| Formula | Symmetry | Case | Theory | Remark | Result |
|---|---|---|---|---|---|
| VCr4Al | P4/mmm, no. 123 | - | DFT (r2SCAN) | metallic, and in good metals electrons carry most of the heat | bulk over shear modulus 1.21; longitudinal sound speed 6.38 km/s; transverse sound speed 4.00 km/s; mean sound speed 4.40 km/s; Debye temperature 553 K; minimum lattice thermal conductivity 1.4 W/(m K) |
| Rb5GdO4 | Pmmn | - | r2SCAN+rVV10 | - | electron density of states mass 0.35 m_e; effective density of conduction states at 300 K 5.2e+18 per cm³; distance to the next conduction band of its spin 1.49 eV; distance to the conduction bottom of the other spin 0.03 eV; hole mass 5.0 m_e; hole density of states mass 5.7 m_e |
| Cs2PbHgO4 | C2, no. 5 | - | r2SCAN shifted to the HSE06 gap | - | refractive index at long wavelengths 2.01; electronic permittivity 4.03; refractive index at 589 nm 2.12; birefringence at long wavelengths 0.213; birefringence at 589 nm 0.228; Abbe number 9.1 |
| Mg7Sb | Fm-3m, no. 225 | - | DFT (r2SCAN) | - | electrons per atom (filled shells, Sb 5s) 1.9; band centre from the Fermi level (filled shells, Sb 5s) -9.58 eV; electrons per atom (filled shells, Sb 5p) 4.7; band centre from the Fermi level (filled shells, Sb 5p) -3.19 eV |
| Au4In2Sn | R-3m, no. 166 | 119Sn Mössbauer spectrum | DFT (r2SCAN) | - | isomer shift against CaSnO3 or SnO2 (Sn) 2.42 mm/s; quadrupole splitting (Sn) 0.52 mm/s; field gradient Vzz (Sn) -6.27 ×10²¹ V/m²; field gradient's asymmetry (Sn) 0.00 |
| Sr3Ti2VO9 | C2/m, no. 12 | - | r2SCAN+U | - | electrons per atom (filled shells, Ti 3d) 1.9; band centre from the valence band top (filled shells, Ti 3d) -4.45 eV; electrons per atom (filled shells, V 3d) 2.9; band centre from the valence band top (filled shells, V 3d) -3.78 eV; electrons per atom (filled shells, O 2p) 5.1; band centre from the valence band top (filled shells, O 2p) -3.44 eV |
| Y2Cu2O5 | Pnma, no. 62 | - | hybrid DFT (HSE06) | - | calculated band gap 2.38 eV |
| Rb3SbO4 | I-42m | - | r2SCAN+rVV10 | - | energy above hull 61 meV/atom; cohesive energy 3.77 eV/atom; density 3.80 g/cm³; formation energy with spin-orbit coupling -1.677 eV/atom |